compound; symmetry; method; occupied Au d-band width (central 80% of states) [eV]
hexagonal LaAuPb; P6₃mc, hexagonal; DFT (r2SCAN); 1.24
orthorhombic CaAuPb; Pnma, orthorhombic; DFT (r2SCAN); 1.47